Crystal	Symmetry	System	Method	Remark	Result
pristine (001) facet of C54-type TiSi2	-	surface Si atom (bonded to Si and 3 Ti, and to N of the adsorbate; 0.1 Å above the adsorbate-free surface's top heavy atom) beside intact adsorbed SiH2(NHtBu)2, adsorbed at an areal density of 0.64/nm²	PBEsol ΔSCF on r2SCAN+rVV10 geometries	its lab check passed, but had no case like this; the thin slab distorts; the surface is metastable, as it has a lower form; at best metastable, as a reacted form is lower	core-level Si 2p3/2 binding energy (from the Fermi level, calibrated to one measured line) 99.74 eV; core-level Si 2p3/2 binding-energy shift (relative to the substrate's own line) 0.58 eV
corundum-type gallium oxide	-	Ag interstitial	DD-RSH-CAM	a lower state may be missing; the carriers may be the host's own; a charge may not be stable; the guest may have taken a host atom's site; this method missed its lab check	highest stable charge 5 e
(Zn, Ge)-codoped w-GaN with Zn on 12.5% and Ge on 12.5% of cation sites	-	fully relaxed Ga36Zn6Ge6N48 supercell, one special quasi-random structure	PBEsol	not checked against measurements	lattice constant a 3.186 Å; lattice constant c 5.194 Å
clean In0.5Ga0.5As(110)	-	surface As atom (bonded to Ga and 2 In, and to Si of the adsorbate; 0.4 Å below the adsorbate-free surface's top heavy atom) beside reacted SiH2I2 (split into H2ISi (on As) and I (on In)), adsorbed at an areal density of 0.69/nm²	PBEsol ΔSCF on r2SCAN+rVV10 geometries	its lab check passed, but had no case like this; the alloy is an ordered stand-in; its calibration, in a metal, may not carry over; other products may be lower	core-level As 3d5/2 binding energy (from the vacuum level of the adsorbate-free surface, calibrated to one measured line) 46.03 eV
molybdenum phosphide	P-6m2, No. 187	Be interstitial	optB86b-vdW on r2SCAN geometries	not checked against measurements	solution energy (against bulk Be) 1.27 eV
F-transfer step from adsorbed ZnF2 to the Pt(111) surface, ZnF2* → ZnF* + F*	-	-	rev-vdW-DF2	-	Zn-F distance in the transition state (breaking bond) 3.70 Å; magnitude of the transition state's imaginary frequency (rigid slab) 37 cm-1; net Bader charge on the adsorbate in the transition state -0.27 e; zero-point correction to the forward barrier 0.00 eV
6-cation-layer unsupported (101) slab of anatase TiO2 (space group I41/amd)	-	2×1 cell with bare faces: 2 Nd substituted for Ti, 1 V_O, 39 Å² cell, dopant layer = 2nd cation layer from the surface	one-shot HSE06 on r2SCAN+rVV10 orbitals and geometries	the same calculation in r2SCAN+rVV10 missed its lab check; includes a move of the O vacancy to the surface	segregation energy from the film's middle (negative if favorable) -0.099 eV per Nd
reconstructed amorphous InGaZnO4 with OH, plus 3.4 HF per nm²	-	recoil ejection of ZnF from the surface, Zn at z_top − 1.29 Å (z_top = highest atom), ZnF kicked as one unit along the outward normal with its shared ligands, bonded to the surface via 3 Zn-O and 1 F-Zn, A = 1.16 nm², T = 0 K, 8.927 eV recoil, single trajectory, fragment = kicked atoms + ligands that went with them − any that came off	r2SCAN molecular dynamics	may be off, as the trajectory didn't conserve energy well; a learned potential made the glass	kinetic energy of the departing fragment along the normal (at 11.8 fs) 8.26 eV; kinetic energy of the departing fragment along the normal (at 23.8 fs) 7.32 eV; kinetic energy of the departing fragment along the normal (at 35.8 fs) 6.24 eV; kinetic energy of the departing fragment along the normal (at 50.8 fs) 4.71 eV; kinetic energy of the departing fragment along the normal (at 67.3 fs) 3.15 eV; kinetic energy of the departing fragment along the normal (at 88.3 fs) 1.71 eV
ordered Hf0.5Zr0.5O2	Pc, No. 7	complex formed by an Al-on-Zr substitution and a W-on-Hf substitution, polar orthorhombic phase, Hf and Zr in alternate (001) planes, charge +2, spin 1/2, about C1 symmetry, nucleus: W with 7 O at 1.83 to 2.20 Å, part of the defect, 3.27 Å from the atom with the most spin	PBEsol on HSE06 geometries	transition-metal guests' couplings missed their lab check; the isotropic part lacks core polarization	axial ¹⁸³W hyperfine coupling b (A∥ = a + 2b) 0.27 MHz
a-In-Ga-O (cation ratio In:Ga = 1:2)	-	metal atom (of those within 4 Å) whose 1s level changes most at interstitial H (charge +1)	LAK on r2SCAN geometries	such values missed their lab check, which had only other elements; a learned potential made the glass; some sites aren't minima in HSE06; some sites include a lasting rearrangement of the glass	size of the quadrupole coupling C_Q of ¹¹⁵In (mean over 11 sites where that is In) 239 MHz; size of the quadrupole coupling C_Q of ¹¹⁵In (lowest of 11 sites where that is In) 143 MHz; size of the quadrupole coupling C_Q of ¹¹⁵In (highest of 11 sites where that is In) 422 MHz; scatter (1σ) of the size of the quadrupole coupling C_Q of ¹¹⁵In (over 11 sites where that is In) 86 MHz; size of the quadrupole coupling C_Q of ¹¹⁵In (mean over the 3 sites where it's bonded to 5 O) 205 MHz; size of the quadrupole coupling C_Q of ¹¹⁵In (mean over the 7 sites where it's bonded to 6 O) 249 MHz
cyclo[CCCCHCHCH]_ads → cyclo[CCCCCHCH]_ads + H_ads at the Si/Ti-terminated Ti5Si3(0001) surface	-	-	optB88-vdW//rev-vdW-DF2	not checked against measurements; the program warned about an electronic state	reaction energy (each species adsorbed separately) 0.32 eV
clean Ta(110) surface	-	O atom (bonded to C, and to 3 Ta of the surface; one of 4 alike) of intact adsorbed Mo(CO)6, adsorbed at an areal density of 0.81/nm²	PBEsol ΔSCF on r2SCAN+rVV10 geometries	not checked against measurements	core-level O 1s binding-energy shift (relative to O bonded to C in gaseous hexacarbonylmolybdenum, after adding the adsorbate-free surface's work function) -2.52 eV